r2SCAN meta-GGA run on amorphous oxide of Ga and Zn in the atomic ratio 1:2, Zn atom (with a share of the trapped electrons; neighbours O at 2.07, 2.07 and 2.15 Å; nearest metal Ga at 2.39 Å; 3.21 Å from the defect) at an O vacancy holding one H (charge -1; as H on metal; the missing O was bonded to 2 Ga and 2 Zn; nearest metals Ga at 1.8 Å, Zn at 2.6 Å, Zn at 2.8 Å, Zn at 3.3 Å and Zn at 3.4 Å) (remark: not checked against measurements; a learned potential made the glass; metals trap two of the electrons, and in HSE06 such forms are almost never as stable as charge +1; includes a lasting rearrangement of the glass; without the cell's charged background, about 0.2 eV higher per unit of positive charge; with the core hole its sign may differ) finished: initial-state contribution to the Zn 1s binding energy shift from the average over Zn atoms in the defect-free film = 0.31 eV, initial-state contribution to the Zn 1s binding energy shift, referenced to the same atom with no defect present = 0.23 eV
r2SCAN meta-GGA run on amorphous oxide with a metal composition of In:Ga:Zn = 5:1:6, Zn atom (bonded to 4 O; 3.44 Å from the defect) at interstitial H (charge -1; as H on metal; nearest metals Zn at 1.7 Å, In at 2.0 Å, In at 2.8 Å, In at 3.0 Å and Zn at 3.1 Å) (remark: not checked against measurements; a learned potential made the glass; usually not the lowest form at this charge; without the cell's charged background, about 0.2 eV higher per unit of positive charge; with the core hole its sign may differ) finished: initial-state contribution to the Zn 1s binding energy shift from the average over Zn atoms in the defect-free film = -0.59 eV, initial-state contribution to the Zn 1s binding energy shift, referenced to the same atom with no defect present = 0.08 eV
r2SCAN meta-GGA run on amorphous phase of InGaZnO₄ (270 K/ps quench), Zn atom (bonded to 4 O; 3.58 Å from the defect) at an O vacancy (charge +2; the missing O was bonded to 2 In and 2 Zn; nearest metals In at 2.4 Å, Zn at 2.4 Å, In at 2.4 Å, Zn at 2.5 Å and Zn at 3.2 Å) (remark: not checked against measurements; a learned potential made the glass; without the cell's charged background, about 0.2 eV higher per unit of positive charge; with the core hole its sign may differ) finished: initial-state contribution to the Zn 1s binding energy shift from the average over Zn atoms in the defect-free film = 0.01 eV, initial-state contribution to the Zn 1s binding energy shift, referenced to the same atom with no defect present = -0.06 eV
r2SCAN meta-GGA run on amorphous oxide of In and Zn in the atomic ratio 1:3, Zn atom (bonded to 4 O; 2.91 Å from the defect) at interstitial H (charge -1; as a hydroxyl; nearest metals Zn at 2.6 Å, In at 2.7 Å, In at 2.8 Å, Zn at 2.9 Å and Zn at 2.9 Å) (remark: not checked against measurements; a learned potential made the glass; it may ionize in a larger cell; metals trap two of the electrons, and in HSE06 such forms are almost never as stable as charge +1; without the cell's charged background, about 0.2 eV higher per unit of positive charge; with the core hole its sign may differ) finished: initial-state contribution to the Zn 1s binding energy shift from the average over Zn atoms in the defect-free film = -0.25 eV, initial-state contribution to the Zn 1s binding energy shift, referenced to the same atom with no defect present = -0.26 eV
r2SCAN meta-GGA run on amorphous oxide with a metal composition of In:Ga:Zn = 3:1:2, Zn atom (bonded to 3 O; to 4 O without the defect; 1.58 Å from the defect) at an O vacancy (charge 0; the missing O was bonded to 3 In and 1 Zn; nearest metals Zn at 1.6 Å, In at 1.9 Å, In at 2.5 Å, In at 2.9 Å and In at 3.1 Å) (remark: not checked against measurements; a learned potential made the glass; it may ionize in a larger cell; with the core hole its sign may differ) finished: initial-state contribution to the Zn 1s binding energy shift from the average over Zn atoms in the defect-free film = 0.85 eV, initial-state contribution to the Zn 1s binding energy shift, referenced to the same atom with no defect present = 0.58 eV
r2SCAN meta-GGA run on amorphous oxide with a metal composition of In:Ga:Zn = 1:1:4, Zn atom (bonded to 4 O; 3.83 Å from the defect) at an O vacancy holding one H (charge +1; as H on metal; the missing O was bonded to 1 Ga and 2 Zn; nearest metals Ga at 1.7 Å, Zn at 1.9 Å, Zn at 2.9 Å, Ga at 3.4 Å and Zn at 3.4 Å) (remark: not checked against measurements; a learned potential made the glass; without the cell's charged background, about 0.2 eV higher per unit of positive charge; with the core hole its sign may differ) finished: initial-state contribution to the Zn 1s binding energy shift from the average over Zn atoms in the defect-free film = 0.20 eV, initial-state contribution to the Zn 1s binding energy shift, referenced to the same atom with no defect present = -0.12 eV
r2SCAN meta-GGA run on amorphous oxide with a metal composition of In:Ga:Zn = 1:1:2, Zn atom (bonded to 4 O; 2.40 Å from the defect) at an O vacancy (charge 0; the missing O was bonded to 2 In and 2 Zn; nearest metals Zn at 1.7 Å, In at 2.0 Å, In at 2.1 Å, Zn at 2.4 Å and In at 3.2 Å) (remark: not checked against measurements; a learned potential made the glass; with the core hole its sign may differ) finished: initial-state contribution to the Zn 1s binding energy shift from the average over Zn atoms in the defect-free film = 0.88 eV, initial-state contribution to the Zn 1s binding energy shift, referenced to the same atom with no defect present = 0.25 eV
r2SCAN meta-GGA run on amorphous oxide with a metal composition of In:Ga:Zn = 2:1:2, Zn atom (bonded to 4 O; 3.92 Å from the defect) at interstitial H (charge +1; as a hydroxyl; nearest metals Ga at 2.4 Å, In at 2.4 Å, In at 2.7 Å, Zn at 2.8 Å and Zn at 3.0 Å) (remark: not checked against measurements; a learned potential made the glass; without the cell's charged background, about 0.2 eV higher per unit of positive charge; with the core hole its sign may differ) finished: initial-state contribution to the Zn 1s binding energy shift from the average over Zn atoms in the defect-free film = 0.25 eV, initial-state contribution to the Zn 1s binding energy shift, referenced to the same atom with no defect present = 0.14 eV
r2SCAN meta-GGA run on amorphous oxide of In and Zn in the atomic ratio 1:5, Zn atom (bonded to 3 O and 1 H; to 4 O without the defect; 1.71 Å from the defect) at interstitial H (charge -1; as H on metal; nearest metals Zn at 1.6 Å, Zn at 1.7 Å, Zn at 2.4 Å, Zn at 2.6 Å and Zn at 3.1 Å) (remark: not checked against measurements; a learned potential made the glass; usually not the lowest form at this charge; without the cell's charged background, about 0.2 eV higher per unit of positive charge; with the core hole its sign may differ) finished: initial-state contribution to the Zn 1s binding energy shift from the average over Zn atoms in the defect-free film = 0.65 eV, initial-state contribution to the Zn 1s binding energy shift, referenced to the same atom with no defect present = 0.62 eV
r2SCAN meta-GGA run on amorphous oxide of In and Zn in the atomic ratio 1:2, Zn atom (bonded to 4 O; 3.80 Å from the defect) at interstitial H (charge -1; as H on metal; nearest metals Zn at 1.7 Å, Zn at 1.8 Å, In at 2.1 Å, Zn at 3.1 Å and Zn at 3.7 Å) (remark: not checked against measurements; a learned potential made the glass; usually not the lowest form at this charge; without the cell's charged background, about 0.2 eV higher per unit of positive charge; with the core hole its sign may differ) finished: initial-state contribution to the Zn 1s binding energy shift from the average over Zn atoms in the defect-free film = -0.21 eV, initial-state contribution to the Zn 1s binding energy shift, referenced to the same atom with no defect present = -0.14 eV
r2SCAN meta-GGA run on amorphous oxide with a metal composition of In:Ga:Zn = 2:1:1, Zn atom (bonded to 5 O; 3.29 Å from the defect) at interstitial H (charge -1; as H on metal; nearest metals In at 1.9 Å, In at 1.9 Å, In at 2.9 Å, Zn at 3.3 Å and Ga at 3.4 Å) (remark: not checked against measurements; a learned potential made the glass; usually not the lowest form at this charge; without the cell's charged background, about 0.2 eV higher per unit of positive charge; with the core hole its sign may differ) finished: initial-state contribution to the Zn 1s binding energy shift from the average over Zn atoms in the defect-free film = -0.47 eV, initial-state contribution to the Zn 1s binding energy shift, referenced to the same atom with no defect present = -0.18 eV
r2SCAN meta-GGA run on amorphous oxide with a metal composition of In:Ga:Zn = 4:2:3, Zn atom (bonded to 4 O; 2.55 Å from the defect) at an O vacancy holding one H (charge -1; as H on metal; the missing O was bonded to 1 In, 1 Ga and 2 Zn; nearest metals In at 1.4 Å, In at 2.1 Å, In at 2.1 Å, Zn at 3.0 Å and Ga at 3.4 Å) (remark: not checked against measurements; a learned potential made the glass; metals trap two of the electrons, and in HSE06 such forms are almost never as stable as charge +1; without the cell's charged background, about 0.2 eV higher per unit of positive charge; with the core hole its sign may differ) finished: initial-state contribution to the Zn 1s binding energy shift from the average over Zn atoms in the defect-free film = 0.45 eV, initial-state contribution to the Zn 1s binding energy shift, referenced to the same atom with no defect present = 0.06 eV
r2SCAN meta-GGA run on amorphous Ga-Zn oxide (Ga:Zn = 1:5), Zn atom (bonded to 4 O; 3.90 Å from the defect) at an O vacancy (charge +2; the missing O was bonded to 4 Zn; nearest metals Zn at 2.4 Å, Zn at 2.5 Å, Zn at 2.5 Å, Zn at 2.7 Å and Zn at 3.6 Å) (remark: not checked against measurements; a learned potential made the glass; without the cell's charged background, about 0.2 eV higher per unit of positive charge; with the core hole its sign may differ) finished: initial-state contribution to the Zn 1s binding energy shift from the average over Zn atoms in the defect-free film = 0.14 eV, initial-state contribution to the Zn 1s binding energy shift, referenced to the same atom with no defect present = -0.15 eV
r2SCAN meta-GGA run on amorphous oxide with a metal composition of In:Ga:Zn = 2:1:3, Zn atom (bonded to 5 O; 3.56 Å from the defect) at an O vacancy holding one H (charge +1; as H on metal; the missing O was bonded to 2 In and 2 Zn; nearest metals In at 1.9 Å, Zn at 1.9 Å, In at 2.4 Å, Zn at 2.4 Å and Zn at 3.7 Å) (remark: not checked against measurements; a learned potential made the glass; without the cell's charged background, about 0.2 eV higher per unit of positive charge; with the core hole its sign may differ) finished: initial-state contribution to the Zn 1s binding energy shift from the average over Zn atoms in the defect-free film = -0.47 eV, initial-state contribution to the Zn 1s binding energy shift, referenced to the same atom with no defect present = -0.14 eV
r2SCAN meta-GGA run on amorphous oxide with a metal composition of In:Ga:Zn = 1:3:2, Zn atom (neighbours O at 1.84, 1.89 and 1.95 Å; nearest metal Ga at 2.91 Å; 2.4 Å from the defect) at an O vacancy (charge +2; the missing O was bonded to 1 Ga and 2 Zn; nearest metals Zn at 2.4 Å, Zn at 2.6 Å, Ga at 2.8 Å, Ga at 3.4 Å and Ga at 3.4 Å) (remark: not checked against measurements; a learned potential made the glass; without the cell's charged background, about 0.2 eV higher per unit of positive charge; with the core hole its sign may differ) finished: initial-state contribution to the Zn 1s binding energy shift from the average over Zn atoms in the defect-free film = 0.59 eV, initial-state contribution to the Zn 1s binding energy shift, referenced to the same atom with no defect present = 0.70 eV
r2SCAN meta-GGA run on amorphous In-Zn oxide (In:Zn = 1:1), Zn atom (bonded to 5 O; 3.86 Å from the defect) at an O vacancy (charge 0; the missing O was bonded to 1 In and 3 Zn; nearest metals In at 1.5 Å, Zn at 1.7 Å, Zn at 2.4 Å, Zn at 2.4 Å and In at 3.4 Å) (remark: not checked against measurements; a learned potential made the glass; with the core hole its sign may differ) finished: initial-state contribution to the Zn 1s binding energy shift from the average over Zn atoms in the defect-free film = 0.06 eV, initial-state contribution to the Zn 1s binding energy shift, referenced to the same atom with no defect present = 0.33 eV